According to optB88-vdW//rev-vdW-DF2, HCOO on rhodium(111) with a Me-amd precoverage of 2.5 per nm² (1.57 nm² cell, Me-amd: N,N'-dimethylacetamidinate) (remark: the same calculation in rev-vdW-DF2 missed its lab check on clean surfaces) has a formation energy referenced to gas-phase H2O, CH4 and H2 of 0.82 eV. At the optB88-vdW//rev-vdW-DF2 level, CHCHCHCHCHCH on Ir(100) (remark: the same calculation in rev-vdW-DF2 missed its lab check) shows a formation energy referenced to gas-phase CH4 and H2 of 3.69 eV.